Relaxed structures from a DFT study of Sn on Ga's site at the Ga core of the Frank partial of vacancy type in GaAs (F-43m)

They can include metastable forms and reference structures, such as a clean host or a free molecule. Learned potentials proposed many of the starting structures, and made any amorphous part.

The defect in the dipole's cell (As308Ga307Sn, charge +1), relaxed in r2SCAN:
616
Lattice="21.3215 -21.2769 -1.8854 20.0624 21.2769 1.9412 0 0 16.0337" pbc="T T T"
As 23.969 -11.876 0.048
Ga 26.288 -11.045 0.027
As 26.291 -8.586 0.031
Ga 28.538 -7.623 0.006
As 33.071 -7.46 0.028
Ga 7.864 -6.638 0.042
Ga 35.275 -6.266 0.049
As 28.511 -5.211 0.021
Ga 24.008 -4.55 0.04
As 7.915 -4.17 0.031
Ga 30.557 -3.896 0.037
As 35.283 -3.737 0.046
Ga 10.278 -3.617 -0.033
Ga 3.353 -2.955 0.029
As 24.103 -2.114 0.038
Ga 29.555 -1.705 0.011
Ga 26.363 -1.229 0.015
As 3.497 -0.471 0.042
As 37.719 -0.355 0.046
As 19.109 -18.341 0.089
Ga 21.497 -17.579 0.092
As 21.584 -15.117 0.071
Ga 23.942 -14.339 0.058
Ga 16.953 -14.097 0.075
As 17.003 -11.633 0.068
Ga 19.35 -10.948 0.063
Ga 12.432 -10.398 0.075
As 19.38 -8.498 0.061
As 12.446 -7.945 0.088
Ga 21.701 -7.756 0.051
Ga 14.815 -7.388 0.057
As 21.708 -5.31 0.051
As 14.847 -4.958 0.059
Ga 17.192 -4.328 0.065
Ga 37.642 -2.852 0.053
As 17.244 -1.91 0.086
Ga 19.556 -1.173 0.064
Ga 12.703 -0.596 0.093
Ga 14.954 2.117 0.215
As 12.601 1.735 0.868
Ga 9.471 7.565 1.784
As 7.359 6.181 1.937
As 14.091 7.653 1.922
As 9.533 10.024 1.873
As 16.306 11.025 1.948
Ga 11.685 11.327 1.909
Ga 27.46 -14.294 2.033
As 27.473 -11.792 2.038
Ga 29.686 -10.631 2.013
As 29.761 -8.167 2.029
Ga 25.15 -7.774 2.038
Ga 31.895 -6.799 2.037
As 25.15 -5.321 2.041
Ga 27.409 -4.399 2.027
As 31.897 -4.283 2.036
As 4.505 -3.834 2.031
Ga 6.894 -3.165 2.033
Ga 34.062 -2.943 2.044
As 27.724 -1.962 2.033
Ga 22.987 -1.253 2.04
As 7.173 -0.653 2.022
As 34.088 -0.306 2.033
Ga 4.814 0.317 2.02
Ga 38.956 0.457 2.05
Ga 31.923 1.007 1.978
As 22.971 1.176 2.038
Ga 25.263 1.972 1.978
As 4.969 2.818 2.009
As 32.166 3.486 2.009
Ga 7.376 3.605 2.017
Ga 34.556 4.04 2.019
As 25.287 4.371 2.016
As 18.535 4.524 2.042
Ga 27.621 4.953 1.968
Ga 20.819 5.308 2.022
As 34.657 6.525 2.009
As 27.724 7.378 1.999
As 20.842 7.745 1.991
Ga 30.107 7.873 2.001
Ga 23.154 8.486 1.993
Ga 16.335 8.584 1.961
As 30.125 10.327 1.997
As 23.185 10.927 1.981
Ga 25.524 11.609 1.987
Ga 18.61 11.867 1.963
As 25.562 14.055 1.977
As 18.636 14.322 1.954
Ga 20.976 15.105 1.965
As 21.044 17.565 1.958
As 22.681 -18.407 2.101
Ga 17.946 -17.487 2.093
As 25.118 -15.149 2.066
As 18.065 -15.009 2.079
Ga 20.428 -14.277 2.076
As 20.48 -11.814 2.066
As 13.551 -11.328 2.069
Ga 22.816 -11.048 2.055
Ga 15.904 -10.712 2.072
As 22.84 -8.589 2.052
As 15.923 -8.263 2.073
As 8.959 -7.564 2.054
Ga 18.27 -7.622 2.066
Ga 11.309 -6.961 2.063
As 18.294 -5.186 2.069
As 11.324 -4.479 2.069
Ga 20.606 -4.456 2.057
Ga 13.733 -4.114 2.065
As 20.683 -2.019 2.058
As 13.707 -1.72 2.074
Ga 16.083 -1.076 2.079
As 16.255 1.315 2.091
Ga 18.519 2.095 2.06
Ga 13.992 5.26 2.126
As 11.569 4.745 2.537
As 12.745 1.497 3.385
As 10.847 6.883 3.661
Ga 12.895 8.277 3.904
As 12.891 10.71 3.921
As 15.148 14.248 3.942
As 17.504 17.598 3.947
As 19.971 20.877 3.948
Ga 26.275 -11.048 4.044
As 26.279 -8.588 4.045
As 12.449 -7.934 4.044
Ga 28.512 -7.601 4.026
As 33.077 -7.474 4.04
As 28.498 -5.202 4.036
Ga 24.003 -4.562 4.047
Ga 30.567 -3.925 4.042
As 35.284 -3.738 4.048
Ga 3.354 -2.958 4.027
Ga 29.521 -1.762 3.997
Ga 26.346 -1.292 4.04
As 3.502 -0.475 3.999
Ga 1.165 0.397 3.995
As 30.659 0.389 4.018
Ga 35.371 0.523 4.035
As 26.271 1.102 4.027
Ga 21.852 2.023 4.048
Ga 15.039 2.111 4.026
As 8.555 2.612 4.045
As 35.623 3.052 4.029
Ga 3.751 3.651 3.995
As 28.751 4.232 4.021
As 21.908 4.455 4.036
Ga 31.167 4.5 4.03
Ga 24.208 5.202 4.039
Ga 17.428 5.348 4.044
As 31.222 6.954 4.014
Ga 33.589 7.492 4.018
As 24.268 7.628 4
As 17.436 7.78 3.985
Ga 26.605 8.283 3.987
Ga 19.73 8.589 3.997
As 26.641 10.714 3.986
As 19.746 11.036 3.974
Ga 29.016 11.255 3.999
Ga 15.129 11.77 3.951
Ga 22.072 11.8 3.982
As 22.119 14.255 3.972
Ga 24.472 14.971 3.982
Ga 17.466 15.129 3.955
Ga 19.873 18.4 3.957
As 19.11 -18.342 4.101
Ga 21.498 -17.583 4.106
As 21.582 -15.12 4.084
Ga 23.938 -14.344 4.074
Ga 16.95 -14.104 4.082
As 23.961 -11.88 4.062
As 17.002 -11.64 4.074
Ga 19.348 -10.952 4.071
Ga 12.439 -10.387 4.059
As 19.378 -8.503 4.068
Ga 21.7 -7.763 4.058
Ga 14.814 -7.368 4.083
Ga 7.857 -6.634 4.058
Ga 35.276 -6.268 4.056
As 21.704 -5.318 4.06
As 14.838 -4.932 4.093
Ga 17.188 -4.325 4.075
As 7.9 -4.162 4.062
Ga 37.642 -2.85 4.062
As 24.076 -2.128 4.052
As 17.245 -1.906 4.065
Ga 19.556 -1.167 4.054
Ga 12.708 -0.788 4.134
As 37.714 -0.353 4.053
Ga 8.247 0.111 4.147
As 19.557 1.264 4.09
As 15.169 4.503 4.085
Ga 10.268 -3.641 4.175
Ga 11.028 3.09 4.25
As 10.352 -1.223 4.815
Sn 28.626 1.797 4.836
Ga 9.557 7.322 5.785
As 9.598 9.872 5.831
As 7.347 6.144 5.9
As 13.992 7.523 5.937
Ga 11.685 11.304 5.924
Ga 27.494 -14.316 6.047
As 27.488 -11.809 6.035
Ga 29.716 -10.676 5.956
As 29.774 -8.197 6.003
Ga 31.894 -6.799 6.038
Ga 27.409 -4.391 6.042
As 31.899 -4.28 6.048
As 4.469 -3.848 6.041
As 27.744 -1.954 6.038
Ga 4.666 0.338 6.029
As 4.953 2.82 5.999
As 32.159 3.417 6.031
Ga 7.376 3.597 6.017
Ga 34.542 4.027 6.034
As 25.334 4.348 6.027
Ga 27.651 5.085 6.044
Ga 20.802 5.297 6.042
As 34.652 6.514 6.026
As 27.711 7.475 6.017
As 20.854 7.737 5.997
Ga 30.112 7.892 6.016
Ga 16.246 8.515 5.979
Ga 23.163 8.487 6.003
As 30.134 10.342 6.006
As 23.186 10.926 5.989
As 16.281 10.979 5.961
Ga 25.529 11.59 5.996
Ga 18.589 11.844 5.974
As 25.561 14.042 5.989
As 18.626 14.307 5.962
Ga 20.968 15.097 5.971
As 21.043 17.559 5.961
As 22.693 -18.406 6.114
Ga 17.943 -17.486 6.101
As 25.137 -15.15 6.074
As 18.062 -15.008 6.089
Ga 20.423 -14.276 6.085
As 20.478 -11.813 6.076
As 13.538 -11.311 6.077
Ga 22.813 -11.045 6.066
Ga 15.901 -10.727 6.078
As 22.839 -8.587 6.063
As 15.924 -8.284 6.075
Ga 25.148 -7.769 6.051
As 8.973 -7.57 6.06
Ga 18.268 -7.628 6.074
Ga 11.358 -7.089 6.076
As 25.15 -5.316 6.052
As 18.289 -5.194 6.076
As 11.41 -4.663 6.083
Ga 20.601 -4.464 6.065
Ga 13.745 -4.011 6.1
Ga 6.836 -3.166 6.063
Ga 34.079 -2.961 6.055
As 20.653 -2.028 6.068
As 13.856 -1.567 6.141
Ga 22.961 -1.266 6.058
Ga 16.204 -1.033 6.087
As 6.924 -0.637 6.083
As 34.151 -0.339 6.057
Ga 38.965 0.454 6.059
Ga 31.98 0.879 6.064
As 22.923 1.163 6.057
As 16.054 1.369 6.132
Ga 25.188 1.926 6.062
Ga 18.384 2.111 6.079
As 18.505 4.536 6.069
Ga 13.898 5.075 6.072
As 12.107 3.435 6.384
As 10.382 -1.188 7.341
Ga 28.612 1.833 7.506
As 10.704 6.861 7.842
Ga 12.829 8.198 7.935
As 12.874 10.66 7.934
Ga 26.288 -11.046 8.044
As 26.291 -8.587 8.048
Ga 28.538 -7.625 8.022
As 33.072 -7.461 8.049
As 28.512 -5.213 8.036
As 7.915 -4.169 8.047
Ga 30.561 -3.902 8.047
Ga 10.279 -3.617 7.984
Ga 3.353 -2.955 8.046
Ga 26.361 -1.252 8.043
Ga 8.333 0.207 7.963
Ga 1.163 0.399 8.034
As 26.366 1.135 8.047
As 8.586 2.82 8.045
As 35.622 3.048 8.04
Ga 3.771 3.651 8.004
As 28.746 4.163 8.027
As 21.917 4.453 8.04
Ga 31.146 4.494 8.026
Ga 24.216 5.2 8.021
As 31.216 6.948 8.019
Ga 33.579 7.503 8.024
As 24.266 7.627 8.012
As 17.444 7.78 7.98
Ga 26.603 8.286 8.038
Ga 19.737 8.586 7.991
As 26.637 10.715 8.012
As 19.747 11.033 7.979
Ga 29.01 11.253 8.01
Ga 15.109 11.755 7.956
Ga 22.07 11.795 7.989
As 15.142 14.242 7.95
As 22.11 14.249 7.979
Ga 24.458 14.961 7.986
Ga 17.463 15.127 7.962
As 17.505 17.599 7.955
Ga 19.88 18.403 7.964
As 19.996 20.88 7.955
As 19.109 -18.341 8.107
Ga 21.496 -17.579 8.109
As 21.584 -15.117 8.088
Ga 23.942 -14.339 8.076
Ga 16.951 -14.098 8.093
As 23.969 -11.876 8.066
As 17.002 -11.634 8.086
Ga 19.349 -10.948 8.081
Ga 12.432 -10.398 8.094
As 19.379 -8.499 8.078
As 12.446 -7.945 8.105
Ga 21.701 -7.757 8.068
Ga 14.815 -7.388 8.075
Ga 7.864 -6.637 8.059
Ga 35.275 -6.267 8.068
As 21.707 -5.311 8.069
As 14.847 -4.958 8.077
Ga 24.006 -4.552 8.057
Ga 17.192 -4.328 8.083
As 35.284 -3.738 8.068
Ga 37.643 -2.852 8.072
As 24.095 -2.116 8.056
As 17.244 -1.91 8.105
Ga 29.536 -1.723 8.076
Ga 19.555 -1.173 8.086
Ga 12.703 -0.596 8.11
As 3.498 -0.471 8.058
As 37.72 -0.355 8.067
As 30.556 0.474 8.053
Ga 35.378 0.519 8.069
As 19.558 1.258 8.055
Ga 21.849 2.02 8.064
As 15.11 4.52 8.116
Ga 17.384 5.351 8.079
Ga 14.954 2.117 8.232
Ga 10.729 4.355 8.162
As 12.6 1.735 8.885
Ga 9.471 7.565 9.802
As 14.091 7.653 9.939
As 9.533 10.024 9.892
Ga 11.685 11.326 9.928
Ga 29.686 -10.629 10.03
As 29.761 -8.164 10.046
Ga 27.409 -4.397 10.04
As 4.505 -3.833 10.048
Ga 6.894 -3.165 10.05
As 27.729 -1.962 10.044
As 7.173 -0.652 10.039
Ga 4.814 0.317 10.037
As 4.969 2.818 10.026
As 32.164 3.48 10.042
Ga 7.376 3.605 10.034
Ga 34.552 4.038 10.041
As 25.297 4.364 10.04
Ga 20.819 5.308 10.043
As 7.359 6.181 9.954
As 34.655 6.523 10.03
As 27.724 7.375 10.024
As 20.842 7.745 10.008
Ga 30.104 7.873 10.027
Ga 23.154 8.486 10.014
Ga 16.334 8.584 9.978
As 30.125 10.327 10.015
As 23.185 10.927 9.998
As 16.305 11.026 9.965
Ga 25.523 11.611 10.006
Ga 18.61 11.867 9.98
As 25.561 14.056 9.994
As 18.636 14.323 9.971
Ga 20.976 15.106 9.982
As 21.044 17.565 9.974
As 22.682 -18.407 10.118
Ga 17.944 -17.487 10.11
As 25.119 -15.149 10.083
As 18.065 -15.009 10.096
Ga 20.427 -14.276 10.093
Ga 27.46 -14.293 10.05
As 20.48 -11.813 10.083
As 27.474 -11.791 10.055
As 13.549 -11.331 10.087
Ga 22.817 -11.047 10.072
Ga 15.902 -10.713 10.089
As 22.841 -8.588 10.069
As 15.923 -8.264 10.09
Ga 25.151 -7.772 10.055
As 8.959 -7.563 10.071
Ga 18.27 -7.622 10.083
Ga 11.309 -6.96 10.08
Ga 31.893 -6.793 10.056
As 25.151 -5.32 10.057
As 18.295 -5.185 10.087
As 11.324 -4.478 10.086
Ga 20.608 -4.455 10.076
As 31.892 -4.277 10.056
Ga 13.733 -4.114 10.082
Ga 34.059 -2.939 10.064
As 20.688 -2.018 10.078
As 13.706 -1.719 10.091
Ga 22.992 -1.251 10.068
Ga 16.082 -1.076 10.097
As 34.077 -0.306 10.058
Ga 38.958 0.456 10.07
Ga 31.898 0.998 10.065
As 22.979 1.177 10.064
As 16.253 1.315 10.109
Ga 25.278 1.96 10.068
Ga 18.516 2.096 10.08
As 18.534 4.525 10.059
Ga 27.635 4.949 10.056
Ga 13.992 5.26 10.143
As 11.568 4.744 10.555
As 12.743 1.497 11.401
As 10.848 6.882 11.678
Ga 12.895 8.276 11.922
As 12.891 10.709 11.94
Ga 28.514 -7.589 12.043
Ga 3.354 -2.958 12.045
Ga 29.554 -1.701 12.044
As 3.503 -0.476 12.016
Ga 1.166 0.397 12.012
Ga 15.037 2.111 12.043
As 35.622 3.051 12.048
Ga 3.751 3.651 12.012
As 31.213 6.945 12.034
Ga 33.579 7.488 12.036
As 24.269 7.627 12.017
As 17.436 7.781 12.002
Ga 26.606 8.287 12.007
Ga 19.73 8.589 12.013
As 26.64 10.717 12.003
As 19.746 11.036 11.991
Ga 29.015 11.256 12.016
Ga 15.129 11.769 11.968
Ga 22.071 11.8 11.999
As 15.149 14.248 11.96
As 22.119 14.256 11.988
Ga 24.472 14.972 11.999
Ga 17.466 15.129 11.972
As 17.504 17.598 11.965
Ga 19.873 18.4 11.974
As 19.973 20.876 11.965
As 19.111 -18.342 12.117
Ga 21.498 -17.582 12.122
As 21.583 -15.119 12.1
Ga 23.939 -14.343 12.09
Ga 16.949 -14.102 12.098
As 23.962 -11.878 12.079
As 17.003 -11.638 12.09
Ga 26.276 -11.044 12.061
Ga 19.35 -10.949 12.088
Ga 12.438 -10.386 12.075
As 26.283 -8.583 12.062
As 19.381 -8.499 12.085
As 12.449 -7.934 12.06
Ga 21.704 -7.757 12.075
As 33.075 -7.47 12.058
Ga 14.814 -7.368 12.1
Ga 7.857 -6.633 12.075
Ga 35.275 -6.266 12.073
As 21.712 -5.311 12.076
As 28.498 -5.188 12.053
As 14.839 -4.932 12.109
Ga 24.013 -4.55 12.065
Ga 17.189 -4.324 12.092
As 7.9 -4.162 12.079
Ga 30.555 -3.89 12.057
As 35.282 -3.737 12.066
Ga 37.64 -2.85 12.079
As 24.107 -2.115 12.07
As 17.246 -1.906 12.082
Ga 19.558 -1.166 12.072
Ga 26.368 -1.23 12.063
As 37.713 -0.353 12.07
As 30.538 0.501 12.057
Ga 35.368 0.52 12.055
As 26.401 1.15 12.062
As 19.557 1.264 12.108
Ga 21.852 2.022 12.07
As 8.554 2.612 12.062
As 28.739 4.122 12.059
As 15.168 4.503 12.102
As 21.91 4.455 12.053
Ga 31.127 4.49 12.055
Ga 24.213 5.199 12.06
Ga 17.427 5.348 12.061
Ga 10.268 -3.641 12.192
Ga 12.707 -0.788 12.151
Ga 8.247 0.111 12.164
Ga 11.027 3.089 12.268
As 10.352 -1.223 12.832
Ga 28.616 1.831 12.81
Ga 9.557 7.323 13.803
As 9.598 9.873 13.848
As 7.348 6.144 13.917
Ga 11.684 11.306 13.941
Ga 29.715 -10.672 13.973
As 29.774 -8.192 14.02
Ga 4.666 0.338 14.047
As 4.953 2.82 14.016
As 32.159 3.419 14.043
Ga 7.376 3.597 14.034
Ga 34.534 4.03 14.049
As 25.341 4.344 14.042
Ga 27.667 5.07 14.034
As 34.653 6.515 14.041
As 13.992 7.522 13.955
As 27.71 7.465 14.027
As 20.854 7.738 14.014
Ga 30.106 7.893 14.029
Ga 16.246 8.515 13.996
Ga 23.162 8.488 14.017
As 30.133 10.343 14.023
As 23.186 10.927 14.005
As 16.281 10.979 13.978
Ga 25.529 11.593 14.012
Ga 18.589 11.844 13.991
As 25.561 14.043 14.006
As 18.626 14.306 13.98
Ga 20.968 15.097 13.988
As 21.043 17.559 13.979
As 22.693 -18.406 14.13
Ga 17.943 -17.485 14.116
As 25.137 -15.15 14.091
As 18.063 -15.007 14.105
Ga 20.424 -14.275 14.101
Ga 27.494 -14.314 14.063
As 20.479 -11.812 14.093
As 27.488 -11.807 14.052
As 13.539 -11.31 14.093
Ga 22.813 -11.044 14.083
Ga 15.901 -10.726 14.094
As 22.84 -8.585 14.08
As 15.925 -8.282 14.092
Ga 25.149 -7.767 14.067
As 8.973 -7.57 14.077
Ga 18.269 -7.627 14.09
Ga 11.358 -7.089 14.092
Ga 31.89 -6.789 14.053
As 25.152 -5.314 14.07
As 18.291 -5.192 14.092
As 11.41 -4.663 14.099
Ga 20.604 -4.461 14.081
Ga 27.408 -4.384 14.062
As 31.89 -4.27 14.062
Ga 13.745 -4.011 14.116
As 4.469 -3.849 14.058
Ga 6.836 -3.166 14.08
Ga 34.072 -2.951 14.07
As 20.662 -2.026 14.083
As 27.749 -1.954 14.062
Ga 22.972 -1.26 14.07
Ga 16.203 -1.033 14.103
As 6.924 -0.637 14.1
As 34.132 -0.334 14.064
Ga 38.966 0.454 14.074
Ga 31.945 0.88 14.051
As 22.943 1.167 14.066
As 16.053 1.369 14.149
Ga 25.218 1.916 14.05
Ga 18.381 2.111 14.094
As 18.504 4.537 14.085
Ga 13.897 5.074 14.089
Ga 20.801 5.297 14.056
As 13.855 -1.567 14.158
As 12.107 3.432 14.402
Ga 28.618 1.833 15.283
As 10.382 -1.188 15.358
As 10.704 6.861 15.859
As 12.874 10.66 15.95
Ga 8.333 0.207 15.98
As 30.536 0.5 16.045
As 26.405 1.152 16.039
Ga 3.771 3.651 16.021
As 28.741 4.127 16.015
Ga 31.129 4.495 16.025
Ga 24.214 5.202 16.019
As 31.214 6.949 16.03
Ga 33.577 7.503 16.038
As 24.266 7.628 16.027
As 17.445 7.78 15.997
Ga 12.829 8.198 15.952
Ga 26.604 8.286 16.042
Ga 19.737 8.586 16.007
As 26.637 10.715 16.027
As 19.747 11.033 15.997
Ga 29.01 11.254 16.025
Ga 15.109 11.755 15.972
Ga 22.07 11.795 16.006
As 15.142 14.242 15.967
As 22.11 14.249 15.997
Ga 24.459 14.961 16.004
Ga 17.463 15.127 15.979
As 17.505 17.599 15.971
Ga 19.879 18.402 15.981
As 19.997 20.88 15.972
Ga 1.163 0.399 16.051
Ga 35.376 0.518 16.069
As 19.56 1.258 16.067
Ga 21.852 2.019 16.064
As 8.585 2.82 16.062
As 35.623 3.049 16.051
As 15.11 4.52 16.133
As 21.916 4.452 16.054
Ga 17.383 5.351 16.095
Ga 10.729 4.354 16.177
